Simulation summary

Task: estimate the DFT (r2SCAN) result for ordered Sn$_{0.5}$Ge$_{0.25}$Si$_{0.25}$ [Pmm2] ((001) biaxial strain, ε = +0.75%).
Answer: density of states within about 0.2 eV of the Fermi level 0.036 states/eV per atom, energy relative to the unstrained cell 0.967 meV/atom and mean in-plane stress, positive in tension 0.731 GPa

Q: What does DFT (LDA) give for AuInAg [R$\bar{3}$m]?
A: The density of states within about 0.2 eV of the Fermi level is 0.350 states/eV per atom.